DFT results

Pt2Ni2CuRu3 [Fmmm], biaxially strained by -2% in the (001) plane
functional: LDA
density of states within about 0.2 eV of the Fermi level: 1.442 states/eV per atom

HfCuNi [I4mm], cell parameters taken from HfPdNi
functional: optPBE-vdW
density of states within about 0.2 eV of the Fermi level: 0.426 states/eV per atom
mean Fermi velocity: 4.745 10⁵ m/s

Ni7Cu [Fm-3m]
functional: optB88-vdW
density of states within about 0.2 eV of the Fermi level: 1.417 states/eV per atom
spin polarisation near the Fermi level: -72.31 %
largest spin moment on one atom: 0.577 μB

Si2Te3 [R-3m], on the lattice of Ge2Te3
functional: rVV10
density of states within about 0.2 eV of the Fermi level: 0.581 states/eV per atom

La3As2S [Immm]
functional: r2SCAN
density of states within about 0.2 eV of the Fermi level: 0.295 states/eV per atom

ordered Ru2Ge0.5Si0.5 [P4/mmm], cell parameters taken from Pt4GeSi
functional: LDA
density of states within about 0.2 eV of the Fermi level: 1.413 states/eV per atom

Ti2MoCu [P4/mmm]
functional: r2SCAN
density of states within about 0.2 eV of the Fermi level: 0.938 states/eV per atom
mean Fermi velocity: 3.378 10⁵ m/s
Drude plasma energy (mean over directions): 4.801 eV
Drude plasma energy (in the basal plane): 4.828 eV
resistivity times mean free path, ρλ (mean over directions): 8.420 10⁻¹⁶ Ω m²
resistivity times mean free path, ρλ (in the basal plane): 8.082 10⁻¹⁶ Ω m²

V2Zn5In [C222]
functional: PBEsol
density of states within about 0.2 eV of the Fermi level: 0.602 states/eV per atom
spin polarisation near the Fermi level: -36.81 %
largest spin moment on one atom: 1.976 μB

NbAuAl2 [P4/mmm], +2% biaxial strain in (100), no Poisson relaxation
functional: HSE06
density of states within about 0.2 eV of the Fermi level: 0.230 states/eV per atom
mean Fermi velocity: 6.422 10⁵ m/s
energy relative to the unstrained cell: 13.02 meV/atom
mean in-plane stress, positive in tension: 6.239 GPa

Zr7In [Fm-3m]
functional: WC
density of states within about 0.2 eV of the Fermi level: 1.393 states/eV per atom

1T-TaSe2
functional: r2SCAN+D3(BJ)
density of states within about 0.2 eV of the Fermi level: 0.510 states/eV per atom
mean Fermi velocity: 5.289 10⁵ m/s

Ti3Co [Immm]
functional: WC
density of states within about 0.2 eV of the Fermi level: 1.240 states/eV per atom
mean Fermi velocity: 2.338 10⁵ m/s